Simulation summary

We ran HSE06@PBE on the monoclinic HfO2(010) surface in #14 (slab thickness = 5.2 Å) and found that its ionization potential is 5.08 eV.